Q: What does r2SCAN meta-GGA give for Si4C3Ge (space group P-43m, No. 215) (-3% biaxial strain in the (001) plane)?
A: The cell volume per atom is 12.1 Å^3/atom.